Task: estimate the PBEsol on r2SCAN geometries result for Pd diffusion by exchange with a vacancy in NbN (niobium nitride) in P-6m2 (N-site substitutional–vacancy pair, vacancy also on the N site) (remark: not checked against measurements; an upper bound; activation energies built on it missed their lab check).
Answer: activation energy for migration within the (001) plane 2.96 eV, upper limit on the migration energy for diffusion in all three dimensions 4.33 eV and peak energy of the highest impurity–vacancy exchange step, measured from the most strongly bound impurity–vacancy pair 1.07 eV

Q: What does r2SCAN give for diffusion of the pair of substitutional Cu and a vacancy on Al sites along the Σ3 (111)[1-10] symmetric tilt grain boundary in CsCl-type RhAl (remark: not checked against measurements)?
A: The barrier height for diffusive migration along [1-10] is 2.20 eV, the barrier height for diffusive migration along [11-2] is 2.20 eV, the minimum migration barrier over directions, relative to the bulk value is -0.28 eV and the migration barrier in the easiest direction minus the bulk's, plus the segregation energy is -0.96 eV.